Simulation summary

Crystal, Space group, Method, Wavelength of the reflectance dip [nm], Reflectance at the dip minimum [%]
RhY₂As₂, "P6₃/mmc, no. 194", r²SCAN, 540, 29